compound	symmetry	system	theory	remark	result
Sr3Y(BO3)3	R-3	electrons	HSE06 + spin-orbit coupling	-	thermoelectric power at 600 K and a carrier density of 1e+18 cm⁻³ -499 μV/K; thermoelectric power at 600 K and a carrier density of 1e+19 cm⁻³ -304 μV/K; thermoelectric power at 600 K and a carrier density of 1e+20 cm⁻³ -128 μV/K
In3AsSe3	Pmn21	holes	HSE06 + spin-orbit coupling	-	thermoelectric power at 600 K and a carrier density of 1e+18 cm⁻³ 621 μV/K; thermoelectric power at 600 K and a carrier density of 1e+19 cm⁻³ 423 μV/K; thermoelectric power at 600 K and a carrier density of 1e+20 cm⁻³ 227 μV/K; thermoelectric power at 600 K and a carrier density of 1e+21 cm⁻³ 67 μV/K
Cu2MgSnSe4	I-4	holes	HSE06 + spin-orbit coupling	-	thermoelectric power at 600 K and a carrier density of 1e+18 cm⁻³ 642 μV/K; thermoelectric power at 600 K and a carrier density of 1e+19 cm⁻³ 445 μV/K; thermoelectric power at 600 K and a carrier density of 1e+20 cm⁻³ 259 μV/K; thermoelectric power at 600 K and a carrier density of 1e+21 cm⁻³ 118 μV/K
Ba2RuH6	Fm-3m	holes	r2SCAN + spin-orbit coupling	The holes are so heavy that they may hop rather than move in bands, which the calculation assumes	thermoelectric power at 600 K and a carrier density of 1e+18 cm⁻³ 849 μV/K; thermoelectric power at 600 K and a carrier density of 1e+19 cm⁻³ 651 μV/K; thermoelectric power at 600 K and a carrier density of 1e+20 cm⁻³ 453 μV/K; thermoelectric power at 600 K and a carrier density of 1e+21 cm⁻³ 261 μV/K
Ba8Bi4H2O	I4/mmm	electrons as charge carriers	r2SCAN + spin-orbit coupling	The undoped crystal's own electrons and holes change the coefficient by 10 μV/K or more up to 10¹⁸ per cm³ at 600 K and up to 10¹⁹ at 900 K, and the second set's often at heavier doping and lower temperature too. Those values, of which some even have their sign reversed, hang on the gap, and on giving electrons and holes the same relaxation time. r2SCAN usually makes a gap too narrow. HSE06 gives these bands a gap of 0.47 eV	thermoelectric power at 600 K and a carrier density of 1e+18 cm⁻³ -235 μV/K; thermoelectric power at 600 K and a carrier density of 1e+19 cm⁻³ -298 μV/K; thermoelectric power at 600 K and a carrier density of 1e+20 cm⁻³ -159 μV/K; thermoelectric power at 600 K and a carrier density of 1e+21 cm⁻³ -76 μV/K
Ba2TbNbO6	I4/m	electrons as charge carriers	HSE06	-	thermoelectric power at 600 K and a carrier density of 1e+18 cm⁻³ -724 μV/K; thermoelectric power at 600 K and a carrier density of 1e+19 cm⁻³ -526 μV/K; thermoelectric power at 600 K and a carrier density of 1e+20 cm⁻³ -328 μV/K; thermoelectric power at 600 K and a carrier density of 1e+21 cm⁻³ -139 μV/K
LaGeS3	P21/c	valence-band holes	HSE06 + spin-orbit coupling	-	thermoelectric power at 600 K and a carrier density of 1e+18 cm⁻³ 608 μV/K; thermoelectric power at 600 K and a carrier density of 1e+19 cm⁻³ 411 μV/K; thermoelectric power at 600 K and a carrier density of 1e+20 cm⁻³ 221 μV/K; thermoelectric power at 600 K and a carrier density of 1e+21 cm⁻³ 78 μV/K
SrMg2FeH8	P-3m1	electrons as charge carriers	r2SCAN + spin-orbit coupling	-	thermoelectric power at 600 K and a carrier density of 1e+18 cm⁻³ -652 μV/K; thermoelectric power at 600 K and a carrier density of 1e+19 cm⁻³ -455 μV/K; thermoelectric power at 600 K and a carrier density of 1e+20 cm⁻³ -260 μV/K; thermoelectric power at 600 K and a carrier density of 1e+21 cm⁻³ -96 μV/K
Sr3Ga3N5	P-1	holes	r2SCAN + spin-orbit coupling	-	thermoelectric power at 600 K and a carrier density of 1e+18 cm⁻³ 698 μV/K; thermoelectric power at 600 K and a carrier density of 1e+19 cm⁻³ 500 μV/K; thermoelectric power at 600 K and a carrier density of 1e+20 cm⁻³ 304 μV/K; thermoelectric power at 600 K and a carrier density of 1e+21 cm⁻³ 126 μV/K
orthorhombic bismuth orthovanadate	-	valence-band holes	r2SCAN + spin-orbit coupling	-	thermoelectric power at 600 K and a carrier density of 1e+18 cm⁻³ 726 μV/K; thermoelectric power at 600 K and a carrier density of 1e+19 cm⁻³ 528 μV/K; thermoelectric power at 600 K and a carrier density of 1e+20 cm⁻³ 333 μV/K; thermoelectric power at 600 K and a carrier density of 1e+21 cm⁻³ 153 μV/K
SrAlO(BO3)	Pccn	valence-band holes	HSE06 + spin-orbit coupling	The holes are so heavy that they may hop rather than move in bands, which the calculation assumes	thermoelectric power at 600 K and a carrier density of 1e+18 cm⁻³ 799 μV/K; thermoelectric power at 600 K and a carrier density of 1e+19 cm⁻³ 601 μV/K; thermoelectric power at 600 K and a carrier density of 1e+20 cm⁻³ 402 μV/K; thermoelectric power at 600 K and a carrier density of 1e+21 cm⁻³ 202 μV/K
KLi2BO3	Pnma	electrons	HSE06 + spin-orbit coupling	-	thermoelectric power at 600 K and a carrier density of 1e+18 cm⁻³ -513 μV/K; thermoelectric power at 600 K and a carrier density of 1e+19 cm⁻³ -317 μV/K; thermoelectric power at 600 K and a carrier density of 1e+20 cm⁻³ -138 μV/K